InGaZnO₄ in the amorphous phase, Zn atom (bonded to 4 O; 3.98 Å from the defect) at an O vacancy holding two H (charge 0; as two H on metals; the missing O was bonded to 2 Ga and 1 Zn; nearest metals Ga at 1.7 Å, Ga at 1.9 Å, Zn at 2.0 Å, Zn at 3.8 Å and In at 3.9 Å) / LAK on r²SCAN geometries (remark: such values missed their lab check; a learned potential made the glass) / quadrupole coupling C_Q of ⁶⁷Zn: -12.1 MHz